DFT results

According to a fit to the RPA's screening (on r2SCAN's bands), O3 Rh2 (R-3c) has a range-separation parameter μ of 1.50 Å⁻¹. At the a fit to the RPA's screening (on r2SCAN's bands) level, La1 S3 Sb1 (P21/c) shows a range-separation parameter μ of 1.24 Å⁻¹. At the a fit to the RPA's screening (on r2SCAN's bands) level, xilingolite (Pb3Bi2S6) shows a range-separation parameter μ of 1.20 Å⁻¹. At the a fit to the RPA's screening (on r2SCAN's bands) level, chalcopyrite ZnSiAs2 (I-42d) shows a range-separation parameter μ of 1.22 Å⁻¹. According to a fit to the RPA's screening (on r2SCAN's bands), Se4 Sn1 Zr1 (Imm2) has a range-separation parameter μ of 1.22 Å⁻¹. At the a fit to the RPA's screening (on r2SCAN's bands) level, Hf1 O4 Sn1 (P2/c) shows a range-separation parameter μ of 1.46 Å⁻¹. According to a fit to the RPA's screening (on r2SCAN's bands), Ca1 P2 Si1 (P41212) has a range-separation parameter μ of 1.24 Å⁻¹. At the a fit to the RPA's screening (on r2SCAN's bands) level, BeZnSi2P4 (I-4) shows a range-separation parameter μ of 1.27 Å⁻¹. According to a fit to the RPA's screening (on r2SCAN's bands), Hf1 O4 Si1 (I41/amd) has a range-separation parameter μ of 1.49 Å⁻¹. At the a fit to the RPA's screening (on r2SCAN's bands) level, Ga4 O9 Sr3 (P-1) shows a range-separation parameter μ of 1.36 Å⁻¹. According to a fit to the RPA's screening (on r2SCAN's bands), K2Sn2S3 (I213) has a range-separation parameter μ of 1.11 Å⁻¹. At the a fit to the RPA's screening (on r2SCAN's bands) level, Cd2 O4 Ti1 (Fd-3m) shows a range-separation parameter μ of 1.41 Å⁻¹. According to a fit to the RPA's screening (on r2SCAN's bands), As1 Bi1 In2 S6 (P21) has a range-separation parameter μ of 1.25 Å⁻¹. At the a fit to the RPA's screening (on r2SCAN's bands) level, Ba1 N2 Th1 (P63/mmc) shows a range-separation parameter μ of 1.35 Å⁻¹. At the a fit to the RPA's screening (on r2SCAN's bands) level, zircon-type LaVO4 shows a range-separation parameter μ of 1.36 Å⁻¹. At the a fit to the RPA's screening (on r2SCAN's bands) level, Be1 O3 Zn2 (Imm2) shows a range-separation parameter μ of 1.46 Å⁻¹.